{"compound": "bare W(110)", "system": "bis(tert-butylimido)bis(dimethylamido)molybdenum adsorbed on a full inhibitor layer of aniline (bound by aniline → C6H6N* + ½ H2; 2.0 per nm²), 1.48 nm² cell", "method": "r²SCAN+rVV10", "remark": "not checked against measurements", "E_ads of the molecule (negative = bound) [eV]": -1.16}
{"compound": "amorphous HfO2 with 6.7 OH per nm²", "system": "bis(cyclopentadienyl)dimethylhafnium adsorbed on a full inhibitor layer of (dimethylamino)trimethylsilane (bound by SiMe3(NMe2) + H* → SiC3H9* + C2H7N; 2.5 per nm²), 1.19 nm² cell", "method": "ωB97M-V//r²SCAN+rVV10", "remark": "not checked against measurements; one patch of a glass that a learned potential made", "E_ads of the molecule (negative = bound) [eV]": -0.89}